Within r2SCAN+rVV10 on rev-vdW-DF2 geometries, an ordered monolayer of the carboxylic acid C7HF5O2 (R-COOH → RCOO* + ½ H2, R = pentafluorophenyl) on clean Au(111) single-crystal surface (packing density 2.75 molecules/nm², 1 per supercell) (remark: this kind of calculation missed its lab check; such changes were mostly too negative; without the herringbone reconstruction) is found to have a change in work function on coating of 0.65 eV. An In atom (bonded to 5 O; 3.66 Å from the defect) at interstitial H (charge +1; as a hydroxyl; nearest metals Zn at 2.4 Å, In at 2.7 Å, In at 2.7 Å, Zn at 2.9 Å and Zn at 3.0 Å) in amorphous indium gallium zinc oxide with an atomic ratio of In:Ga:Zn = 2:1:3 was studied in LAK on r2SCAN geometries (remark: such values missed their lab check, which had only other elements; a learned potential made the glass; the sign means little, as η is near 1), where its quadrupole coupling C_Q of ¹¹⁵In equals 118 MHz.